DFT results

Within HSE06 ΔSCF on r2SCAN geometries, a metal with a share of the trapped electrons at an O vacancy holding one H (charge -1; with two electrons trapped on metals) in low-density amorphous InGaZnO4 (4.75 g/cm³) (remark: not checked against measurements; a learned potential made the glass; without the cell's charged background, about 0.2 eV higher per unit of positive charge; some sites may ionize in a larger cell; some sites aren't minima in HSE06; some sites include a lasting rearrangement of the glass; most sites are probably less stable than at charge +1) is found to have a core-level In 3d binding-energy shift (relative to its element's mean in the defect-free film, mean over 26 sites where that is In) of -0.67 eV, a core-level In 3d binding-energy shift (relative to its element's mean in the defect-free film, lowest of 26 sites where that is In) of -1.47 eV, a core-level In 3d binding-energy shift (relative to its element's mean in the defect-free film, highest of 26 sites where that is In) of 0.11 eV, a core-level In 3d binding-energy shift (relative to its element's mean in the defect-free film, mean over the 5 sites where it's bonded to 2 O) of -0.30 eV, a core-level In 3d binding-energy shift (relative to its element's mean in the defect-free film, mean over the 9 sites where it's bonded to 3 O) of -0.73 eV and a core-level In 3d binding-energy shift (relative to its element's mean in the defect-free film, mean over the 11 sites where it's bonded to 4 O) of -0.82 eV.